When thermal atomic layer deposition of CoSi from Co(CO)₃(NO), followed by Si₂Cl₆ and then H₂, on the mixed Co/Si-terminated CoSi(100) surface (doses: 10 Pa for 2 s then 100 Pa for 10 s then 100 Pa for 10 s, with 5 s purges) is calculated with a mean-field microkinetic model on RPBE//rev-vdW-DF2 (worse than guessing on published processes) (remark: this model missed its lab check; growth from the precursor alone may be false; the model has no sink for the precursor's carbon, so any that stays limits growth; saturation is unsure, as dense layers rebuild the surface; self-limited growth, off the film's composition, with solid SiO2 favoured), the net Co GPC at 200 °C is 1.2 atoms/nm² and the net Si GPC at 200 °C is 0.12 atoms/nm².
We ran a mean-field microkinetic model on rev-vdW-DF2 (worse than guessing on published processes) on thermal ALD of CoSi2 on Si-terminated CoSi2(111) from Co(EtCp)2, then Si2H6 (doses: 10 Pa for 2 s then 100 Pa for 10 s, with 5 s purges) (remark: this model missed its lab check; growth from the precursor alone may be false; the model has no sink for the precursor's carbon, so any that stays limits growth; no growth of CoSi2, with solid SiC favoured; that may be false, as this functional puts deposition too far uphill) and found that its net Co GPC at 100 °C is 0.00 atoms/nm², its net Si GPC at 100 °C is 0.00 atoms/nm², its net Co GPC at 200 °C is 0.00 atoms/nm² and its net Si GPC at 200 °C is 0.00 atoms/nm².